Computed values

Crystal & System & Functional & Remark & BE(As 3d5/2) relative to E$_{vac}$ of the surface prior to adsorption (single-line experimental calibration) [eV] \\
\hline
bare, unpassivated (110) In$_{0.5}$Ga$_{0.5}$As & surface As atom (bonded to 2 Ga and In, and to Cl of the adsorbate; 0.6 Å below the adsorbate-free surface's top heavy atom) beside reacted Cl2 (split into Cl (on In) and Cl (on As)), adsorbate coverage of 0.69 per nm² & HSE06 ΔSCF on r2SCAN+rVV10 geometries & its lab check passed, but had no case like this; the alloy is an ordered stand-in; its calibration, in a metal, may not carry over; other products may be lower & 46.79 \\
bare, unpassivated (110) GaAs & surface As atom (bonded to 3 Ga, and to Al of the adsorbate; 0.1 Å below the adsorbate-free surface's top heavy atom; one of 2 alike) beside the adsorbed product of the step AlMe3 → AlMe2* + Me*, adsorbate coverage of 0.74 per nm² & HSE06 ΔSCF on r2SCAN+rVV10 geometries & its lab check passed, but had no case like this; its calibration, in a metal, may not carry over; the product may have lower forms & 45.66 \\